First-principles data

scalar-relativistic r²SCAN run on an isolated pair of neutral V and Zn atoms, lowest electronic state found finished: energy difference ΔE between the second-lowest and lowest electronic configurations found at a separation of 1 Å = 0.27 eV, energy difference ΔE between the second-lowest and lowest electronic configurations found at a separation of 1.1 Å = 0.16 eV, energy difference ΔE between the second-lowest and lowest electronic configurations found at a separation of 1.2 Å = 0.20 eV, energy difference ΔE between the second-lowest and lowest electronic configurations found at a separation of 1.3 Å = 0.33 eV, energy difference ΔE between the second-lowest and lowest electronic configurations found at a separation of 1.4 Å = 0.53 eV, energy difference ΔE between the second-lowest and lowest electronic configurations found at a separation of 1.5 Å = 0.67 eV
LAK on r²SCAN geometries run on amorphous In-Ga-Zn oxide (In:Ga:Zn = 3:1:2), O atom (bonded to 2 In, 1 Ga and 1 Zn; 2.68 Å from the defect) at interstitial H (charge +1; as a hydroxyl; nearest metals Zn at 2.5 Å, In at 2.7 Å, Ga at 2.8 Å, Ga at 3.0 Å and In at 3.1 Å) (remark: such values missed their lab check; a learned potential made the glass; the structure isn't a minimum in HSE06) finished: ¹⁷O QCC (C_Q) = 3.03 MHz